First-principles data

Sr2AlSbO6 [Fm-3m, cubic] | an optimally tuned hybrid (PBE-based) | tuned fraction of short-range exact exchange: 28.5 % | Wannier spread Ω of the orbital used for tuning: 1.09 Å²
Pb2SeBr2 [P-3m1, trigonal] | an optimally tuned hybrid (PBE-based) | tuned fraction of short-range exact exchange: 24.4 % | Wannier spread Ω of the orbital used for tuning: 4.51 Å²
CdTeO3 [Pnma] | an optimally tuned hybrid (PBE-based) | tuned fraction of short-range exact exchange: 21.5 % | Wannier spread Ω of the orbital used for tuning: 1.42 Å²
HBTeO4 [P1, triclinic] | an optimally tuned hybrid (PBE-based) | tuned fraction of short-range exact exchange: 28.6 % | Wannier spread Ω of the orbital used for tuning: 0.87 Å²
KScSe2 [R-3m, rhombohedral] | an optimally tuned hybrid (PBE-based) | tuned fraction of short-range exact exchange: 34.4 % | Wannier spread Ω of the orbital used for tuning: 2.47 Å²
LaCd2SbO6 [P42/n] | an optimally tuned hybrid (PBE-based) | tuned fraction of short-range exact exchange: 22.9 % | Wannier spread Ω of the orbital used for tuning: 1.11 Å²
Rb2(IO3)(NO3) [Cm] | an optimally tuned hybrid (PBE-based) | tuned fraction of short-range exact exchange: 27.6 % | Wannier spread Ω of the orbital used for tuning: 2.42 Å²
pyrochlore Y2Ti2O7 | an optimally tuned hybrid (PBE-based) | tuned fraction of short-range exact exchange: 23.2 % | Wannier spread Ω of the orbital used for tuning: 1.18 Å²